Computed values

Ir(111), with a quarter layer of O in fcc hollows (2×2), surface Ir atom (bonded to O and 9 Ir, and to Ga of the adsorbate; 1.2 Å below the adsorbate-free surface's top heavy atom; one of 2 alike) beside reacted GaCl3 (split into Cl2Ga (on Ir) and Cl (on Ir)), coverage 0.98 per nm²; PBEsol ΔSCF on r²SCAN+rVV10 geometries (remark: its lab check passed, but had no case like this; other products may be lower); Ir 4f7/2 binding energy (referenced to the Fermi level, calibrated to one measured line) 60.66 eV; XPS chemical shift of Ir 4f7/2 from the substrate component -0.15 eV